First-principles data

trigonal Al$_3$NAs$_2$ [P3m1] was studied in MS1 (remark: doubtful: it includes the strain energy of another functional's geometry), where its heat of formation equals -0.49 eV atom⁻¹. Within LDA, tetragonal Cs$_2$TaOI$_5$ [I4mm] is found to have a heat of formation of -1.77 eV atom⁻¹. C16H28N2O2Zn [C2] was studied in r2SCAN (remark: doubtful: it includes the strain energy of another functional's geometry), where its heat of formation equals -0.25 eV atom⁻¹. Within PBEsol, La2MnAlO6 [R-3] is found to have a heat of formation of -3.00 eV atom⁻¹.